{"compound": "unsupported (-101) nanosheet comprising 8 cationic layers of m-HfO2 (P21/c)", "system": "with 1 × (O replaced by NH) on each face per 35 Å² cell", "method": "one-shot HSE06 on r2SCAN+rVV10 orbitals and geometries", "remark": "not checked against measurements; sensitive to the arrangement of H", "Δ(E_vac − E_VBM) relative to the bare film (bulk VBM, mean of the two faces) [eV]": -0.64}